Computed values

Na3VSi4O11·H2O in P-1 by r²SCAN+U -> Bader volume averaged over Na sites 8.9 Å^3, Bader volume averaged over V sites 8.0 Å^3, Bader volume averaged over H sites 2.0 Å^3, Bader volume averaged over Si sites 2.8 Å^3, Bader volume averaged over O sites 17.1 Å^3
Sn₆Au₂Ag in C2/m by DFT-r2SCAN -> Bader volume averaged over Ag sites 21.5 Å^3, Bader volume averaged over Au sites 23.7 Å^3, Bader volume averaged over Sn sites 26.3 Å^3
Pd₂Ca₅ in C2/c by DFT-r2SCAN -> Bader volume averaged over Ca sites 19.4 Å^3, Bader volume averaged over Pd sites 56.7 Å^3
lithium hexatitanate in C2/m by DFT-r2SCAN -> Bader volume averaged over Li sites 3.7 Å^3, Bader volume averaged over Ti sites 7.1 Å^3, Bader volume averaged over O sites 15.3 Å^3